Simulation summary

r²SCAN+rVV10 predicts that amorphous Hf54Ta28La18 oxide (remark: a learned potential made the glass) has a density of 8.449 g cm⁻³, a Young's modulus (Y) of 118.805 GPa, a mean number of nearest neighbours around a cation of 6.450, an average bond length d_avg of 2.166 angstrom and a formation energy per atom (E_form) of -3.546 eV per atom.
r²SCAN+rVV10 predicts that a-Ge-Al-La-O (cation ratio Ge:Al:La = 85:10:5) (remark: a learned potential made the glass) has a density of 3.91 g cm⁻³.
r²SCAN+rVV10 gives amorphous silicon phosphorus aluminum oxide (Si0.59P0.21Al0.2O2.005) (remark: a learned potential made the glass) a density of 2.338 g cm⁻³, a Young's modulus (Y) of 68.346 GPa, a mean number of nearest neighbours around a cation of 4.044, an average bond length d_avg of 1.628 angstrom and a formation energy per atom (E_form) of -2.860 eV per atom.
r²SCAN+rVV10 gives a-Ge-Se-As-S (24 at.% Se, 17 at.% As and 9 at.% S, balance Ge) (remark: a learned potential made the glass) a density of 4.63 g cm⁻³.
r²SCAN+rVV10 gives a-Hf-Sc-Si-O (cation ratio Hf:Sc:Si = 76:14:10) (remark: a learned potential made the glass) a density of 8.133 g cm⁻³, a Young's modulus (Y) of 141.599 GPa, a mean number of nearest neighbours around a cation of 6.132, an average bond length d_avg of 2.075 angstrom and a formation energy per atom (E_form) of -3.653 eV per atom.
r²SCAN+rVV10 gives amorphous aluminum yttrium hafnium oxide (Al0.59Y0.28Hf0.13O1.565) (remark: a learned potential made the glass) a density of 4.775 g cm⁻³, a Young's modulus (Y) of 130.412 GPa, a mean number of nearest neighbours around a cation of 5.338, an average bond length d_avg of 2.023 angstrom and a formation energy per atom (E_form) of -3.489 eV per atom.
r²SCAN+rVV10 gives amorphous Hf82Sc12Si6 oxynitride with 30% N (remark: a learned potential made the glass) a density of 8.82 g cm⁻³.
r²SCAN+rVV10 predicts that amorphous silicon barium oxide (Si0.64Ba0.36O1.64) (remark: a learned potential made the glass) has a density of 3.77 g cm⁻³.
r²SCAN+rVV10 predicts that amorphous hafnium zirconium aluminum oxide (Hf0.51Zr0.29Al0.2O1.9) (remark: a learned potential made the glass) has a density of 7.313 g cm⁻³, a Young's modulus (Y) of 144.012 GPa, a mean number of nearest neighbours around a cation of 6.120, an average bond length d_avg of 2.073 angstrom and a formation energy per atom (E_form) of -3.605 eV per atom.
r²SCAN+rVV10 predicts that amorphous silicon yttrium phosphorus oxide (Si0.68Y0.18P0.14O1.98) (remark: a learned potential made the glass) has a density of 2.832 g cm⁻³, a Young's modulus (Y) of 72.905 GPa, a mean number of nearest neighbours around a cation of 4.396, an average bond length d_avg of 1.783 angstrom and a formation energy per atom (E_form) of -3.027 eV per atom.
r²SCAN+rVV10 gives a-HfAlON (21.2 at.% Hf, 16 at.% Al, 55.9 at.% O and 6.9 at.% N) (remark: a learned potential made the glass) a density of 7.170 g cm⁻³, a Young's modulus (Y) of 153.842 GPa, a mean number of nearest neighbours around a cation of 5.468, an average bond length d_avg of 2.002 angstrom and a formation energy per atom (E_form) of -3.271 eV per atom.
r²SCAN+rVV10 gives a-IGO (In:Ga = 69:31) (remark: a learned potential made the glass) a density of 6.378 g cm⁻³, a Young's modulus (Y) of 109.330 GPa, a mean number of nearest neighbours around a cation of 5.254, an average bond length d_avg of 2.090 angstrom and a formation energy per atom (E_form) of -1.845 eV per atom.
r²SCAN+rVV10 predicts that amorphous tin indium tungsten zinc oxide (Sn0.68In0.18W0.08Zn0.06O1.93) (remark: a learned potential made the glass) has a density of 6.66 g cm⁻³.
r²SCAN+rVV10 gives a-Te-Sb (45 at.% Sb, balance Te) (remark: a learned potential made the glass) a density of 5.880 g cm⁻³, a Young's modulus (Y) of 21.036 GPa, a mean coordination number of 2.673, an average bond length d_avg of 2.897 angstrom and a formation energy per atom (E_form) of 0.011 eV per atom.
r²SCAN gives Fe-B-Zr metallic glass (35 at.% B and 8 at.% Zr, balance Fe) (remark: a learned potential made the glass) a density of 6.91 g cm⁻³.
r²SCAN+rVV10 gives amorphous aluminum hafnium titanium oxide (Al0.51Hf0.29Ti0.2O1.745) (remark: a learned potential made the glass) a density of 5.483 g cm⁻³, a Young's modulus (Y) of 141.267 GPa, a mean number of nearest neighbours around a cation of 5.335, an average bond length d_avg of 1.941 angstrom and a formation energy per atom (E_form) of -3.391 eV per atom.
r²SCAN+rVV10 predicts that amorphous sodium aluminum silicon magnesium oxide (Na0.34Al0.31Si0.2Mg0.15O1.185) (remark: a learned potential made the glass) has a density of 2.58 g cm⁻³.
r²SCAN+rVV10 gives a-SiYON (39.5 at.% Si, 2.1 at.% Y, 11.1 at.% O and 47.3 at.% N) (remark: a learned potential made the glass) a density of 3.153 g cm⁻³, a Young's modulus (Y) of 231.491 GPa, a mean number of nearest neighbours around a cation of 4.124, an average bond length d_avg of 1.772 angstrom and a formation energy per atom (E_form) of -1.421 eV per atom.
r²SCAN+rVV10 predicts that a-Te-Sb-Se (37 at.% Sb and 9 at.% Se, balance Te) (remark: a learned potential made the glass) has a density of 5.792 g cm⁻³, a Young's modulus (Y) of 21.046 GPa, a mean coordination number of 2.653, an average bond length d_avg of 2.870 angstrom and a formation energy per atom (E_form) of -0.025 eV per atom.
r²SCAN+rVV10 predicts that amorphous lanthanum germanium tellurium oxide (La0.36Ge0.09Te0.55O1.82) (remark: a learned potential made the glass) has a density of 5.53 g cm⁻³.
r²SCAN+rVV10 predicts that amorphous Hf58La34Sr8 oxide (remark: a learned potential made the glass) has a density of 7.79 g cm⁻³.
r²SCAN+rVV10 gives a-Sb3S2 (remark: a learned potential made the glass) a density of 4.92 g cm⁻³.
r²SCAN+rVV10 predicts that a-Ge-Sb-S-Se (25 at.% Sb, 24 at.% S and 24 at.% Se, balance Ge) (remark: a learned potential made the glass) has a density of 4.549 g cm⁻³, a Young's modulus (Y) of 26.458 GPa, a mean coordination number of 2.827, an average bond length d_avg of 2.507 angstrom and a formation energy per atom (E_form) of -0.131 eV per atom.
r²SCAN gives amorphous Zr73Ni14Cu13 (remark: a learned potential made the glass) a density of 6.935 g cm⁻³, a mean coordination number of 12.253, an average bond length d_avg of 3.046 angstrom and a formation energy per atom (E_form) of -0.060 eV per atom.